Calculated properties

In₄GaAs₄Sb (space group R3m) by DFT (PBEsol) -> enthalpy of formation -0.18 eV/atom